First-principles data

ordered LiBa<sub>0.5</sub>Ca<sub>0.5</sub>Sb [P-3m1, No. 164]
functional: MACE-MPA-0 (machine-learned potential)
formation energy: -1.0 eV per atom

monoclinic Te2SeSO8 [#8]
functional: PBEsol
formation energy: -1.0 eV per atom

InGa<sub>2</sub>P<sub>2</sub>As [Cm, No. 8]
functional: HSE06
remark: doubtful: it includes the strain energy of another functional's geometry
formation energy: -0.4 eV per atom

Ag2CdSnSe4 [I-42m]
functional: r2SCAN
formation energy: -0.4 eV per atom
experiment: Ag2CdSnSe4 (orthorhombic, Cmc21): formation enthalpy -300.8 kJ/mol (298 K, EMF)

ordered PbGe<sub>0.5</sub>Si<sub>0.5</sub>O<sub>4</sub> [C2/m, No. 12]
functional: SevenNet-0+D3(BJ) (machine-learned potential)
formation energy: -1.4 eV per atom

ordered GeS<sub>0.375</sub>Se<sub>0.5</sub>Te<sub>0.125</sub> [R3m, No. 160]
functional: r2SCAN
formation energy: -0.1 eV per atom

GaAl2PAs2 [I-4m2]
functional: r²SCAN+D3(BJ)
formation energy: -0.6 eV per atom

LiTiRuAs [F-43m, No. 216]
functional: optPBE-vdW
formation energy: -0.6 eV per atom

W<sub>3</sub>Ti [Pm-3n, No. 223]
functional: LDA
formation energy: 0.1 eV per atom

ZrNbMoPd [F-43m, No. 216]
functional: SCAN
formation energy: -0.3 eV per atom

LiCuInGaTe<sub>4</sub> [I-4, No. 82]
functional: r2SCAN
formation energy: -0.5 eV per atom

In2Ga2PAs3 [Pmm2]
functional: r²SCAN+SOC
formation energy: -0.4 eV per atom

V<sub>6</sub>CuPd [Pm-3, No. 200]
functional: HSE06
formation energy: 0.0 eV per atom

Fe<sub>2</sub>Mn<sub>5</sub>CoAl<sub>4</sub> [I4mm, No. 107]
functional: r2SCAN
formation energy: -0.2 eV per atom

InBi [I4/m, No. 87]
functional: HSE06
formation energy: 0.0 eV per atom

HfAlSi [P3<sub>2</sub>12, No. 153]
functional: HSE06
remark: doubtful: it includes the strain energy of another functional's geometry
formation energy: -0.3 eV per atom

LiZr3 [Cmcm]
functional: PET-MAD-S 1.6 (machine-learned potential)
formation energy: 0.2 eV per atom

Ca<sub>2</sub>RuRhGe<sub>2</sub> [P-4m2, No. 115]
functional: PBEsol
formation energy: -0.7 eV per atom

TaNiAl [P-6m2]
functional: MACE-MPA-0 (machine-learned potential)
formation energy: -0.3 eV per atom

Cs2ThCl4IBr [Cm]
functional: SCAN+rVV10
formation energy: -2.4 eV per atom

NbMoGe2 [Imm2]
functional: HSE06
formation energy: -0.1 eV per atom

TaV<sub>3</sub>WRu [Imm2, No. 44]
functional: PBEsol
formation energy: -0.2 eV per atom

Mg<sub>6</sub>LaZr [P4/mmm, No. 123]
functional: HSE06
remark: doubtful: it includes the strain energy of another functional's geometry
formation energy: 0.0 eV per atom

In<sub>4</sub>Ni<sub>4</sub>Bi<sub>3</sub>Sb [P-43m, No. 215]
functional: r2SCAN
formation energy: -0.1 eV per atom

CuSi2P3 [Imm2]
functional: r2SCAN
formation energy: -0.3 eV per atom

Ti3InN [Pm-3m]
functional: PBEsol
formation energy: -1.0 eV per atom

CdIn2SnAs4 [I-42m]
functional: r²SCAN+D3(BJ)
remark: doubtful: it includes the strain energy of another functional's geometry
formation energy: -0.3 eV per atom

CsRbTeF<sub>4</sub>Br<sub>2</sub> [I-4m2, No. 119]
functional: MS2
formation energy: -2.0 eV per atom

ordered In<sub>0.25</sub>Al<sub>0.75</sub>As<sub>0.25</sub>Sb<sub>0.75</sub> [Amm2, No. 38]
functional: PBEsol
formation energy: -0.1 eV per atom

InGa2AlSb3As [P1]
functional: HSE06
formation energy: -0.3 eV per atom

CrCu<sub>3</sub>Te<sub>4</sub> [P-43m, No. 215]
functional: optB88-vdW
remark: doubtful: it includes the strain energy of another functional's geometry
formation energy: -0.1 eV per atom

BaCa<sub>2</sub>Zn<sub>2</sub> [Cmmm, No. 65]
functional: PET-OMat-S (machine-learned potential)
formation energy: -0.2 eV per atom